When a La_Nb center in B-niobia is calculated with r2SCAN, the shortest La–O bond length, q = -2 is 2.20 Å and the magnitude of the La displacement from its lattice site for defect charge -2 is 0.22 Å.